{"compound": "Pd2P4S5O7", "space_group": "P1", "method": "WC", "remark": "doubtful: it includes the strain energy of another functional's geometry", "mixing energy relative to PdP2O6 and PdP2S6 in the Pmna structure [meV per atom]": -3.971}